Computed values

Compound, Symmetry, System, Theory, Remark, Result
HfTiCu, "P4/nmm, No. 129", -, vdW-DF3-opt2, -, electronic density of states near the Fermi level (within about 0.2 eV) 0.622 states/eV per atom
Cr3Co4Zn, "R-3m, No. 166", -, HSE06 hybrid DFT, doubtful: the cell isn't fully relaxed, cell volume per atom 13.5 Å3/atom
LaRh2Si2N, I4/mmm, -, OFR2, -, electronic density of states near the Fermi level (within about 0.2 eV) 0.363 states/eV per atom
Hf3Al2B4, "R32, No. 155", +1.6% uniaxial strain along [1-100], DFT-LDA, -, electronic density of states near the Fermi level (within about 0.2 eV) 0.122 states/eV per atom; strain-induced change in total energy 2.843 meV atom⁻¹; axial stress under uniaxial loading (tensile positive) 4.754 GPa
Pt4Pd3Si, "I4/mmm, No. 139", -, r2SCAN meta-GGA, without LO-TO splitting, ω_max(Γ) 250 cm-1
CsKH2I4, "I422, No. 97", at 0.5 GPa, r2SCAN meta-GGA, -, cell volume per atom 37.6 Å3/atom
Zr2Pd2AlSb, "I-42d, No. 122", -, DSH, -, calculated lowest direct band-gap energy E_dir 0.621 eV
Ca4Sn2SeS7, "Pm, No. 6", -, DFT (PBEsol), -, lowest zone-centre optic mode frequency (negative when imaginary) 57.70 cm-1
CdMg3Se3Te, "R3m, No. 160", -, revTPSS, -, calculated lowest direct band-gap energy E_dir 1.836 eV
BaCu2TiS3Se, "P1, No. 1", -, DFT (PBEsol), without LO-TO splitting, ω_max(Γ) 435 cm-1
Fe2CoIr6, "P-31m, No. 162", -, HSE06 hybrid DFT, -, formation energy per atom -0.10 eV/atom
PdCu2Ag, P4/mmm, -, r2SCAN meta-GGA, -, cell volume per atom 13.8 Å3/atom